Computed values

compound; case; theory; remark; result
polar orthorhombic (Pca21) ZrO₂ with In on 12.5% of the cation sites and Ta on 12.5% of the cation sites; fully relaxed, one Zr₂₄In₄Ta₄O₆₄ SQS, uniform switching through the tetragonal P4_2/nmc structure; LDA; not checked against measurements; "ferroelectric switching energy barrier 47.3 meV per formula unit; E_reversed − E_initial (dopants fixed in place) 0.5 meV per formula unit; half of the polarisation reversal 2P_s along the c-axis 55.7 μC cm⁻²"
polar orthorhombic (Pca21) ZrO₂ with Ga on 3.12% of the cation sites and Ta on 3.12% of the cation sites; σ = 0, Zr₃₀GaTaO₆₄ SQS (one configuration), lowest path found for P reversal of 32 f.u., no constraint on the path; r²SCAN; not checked against measurements; ferroelectric switching energy barrier 20.1 meV per formula unit
polar Pca2₁ phase of ZrO₂ with 3.12 cat.% Ca and compensating vacancies on 1.56% of O sites; +2% biaxially strained (111) film, disorder represented by a single Zr₃₁CaO₆₃ SQS, concerted polarization flip via Pbcm as the oxygens pass between cations from one side of their plane to the other; LDA; not checked against measurements; "ferroelectric switching energy barrier 144.8 meV per formula unit; E_reversed − E_initial (dopants fixed in place) -0.5 meV per formula unit; half of the polarisation reversal 2P_s along the c-axis 69.0 μC cm⁻²"
ZrO₂ in the polar orthorhombic (Pca2₁) phase with anion-site N (3.12%) and compensating vacancies on 1.56% of the O sites; Zr₃₂O₆₁N₂ cell at zero stress, coherent polarization reversal via the tetragonal structure; GGA-PBEsol; not checked against measurements; "ferroelectric switching energy barrier 32.0 meV per formula unit; E_reversed − E_initial (dopants fixed in place) 11.1 meV per formula unit; half of the polarisation reversal 2P_s along the c-axis 49.9 μC cm⁻²"
wurtzite GaN with B on 8.33% of the cation sites; (0001) film at +1% biaxial strain, one quasi-random Ga44B4N48 cell, lowest unconstrained path found for polarization reversal in 48 formula units; r²SCAN; not checked against measurements; ferroelectric switching energy barrier 106.9 meV per formula unit
polar Pca2₁ phase of HfO₂ with 6.25 cat.% Al and compensating vacancies on 1.56% of O sites; (001) film, 0% biaxial strain, Hf₃₀Al₂O₆₃ SQS cell, homogeneous polarization switching via the tetragonal phase; r²SCAN+rVV10; "not checked against measurements; the tetragonal structure is distorted"; "ferroelectric switching energy barrier 59.5 meV per formula unit; E_reversed − E_initial (dopants fixed in place) 38.1 meV per formula unit; half of the polarisation reversal 2P_s along the c-axis 45.0 μC cm⁻²"
wz-GaN:Zn,Zr with 4.17% Zn and 4.17% Zr as percentages of all cation sites; σ = 0, Ga₄₄Zn₂Zr₂N₄₈ SQS (one configuration), lowest path found for P reversal of 48 f.u., no constraint on the path; r²SCAN+rVV10; not checked against measurements; ferroelectric switching energy barrier 116.3 meV per formula unit
wurtzite AlN with La on 16.7% of the cation sites, with the dopants confined to every second basal plane; stress-free, Al40La8N48 cell, uniform polarization reversal through the layered hexagonal structure; r²SCAN+rVV10; not checked against measurements; "ferroelectric switching energy barrier 317.1 meV per formula unit; E_reversed − E_initial (dopants fixed in place) 0.0 meV per formula unit; half of the polarisation reversal 2P_s along the c-axis 122.2 μC cm⁻²"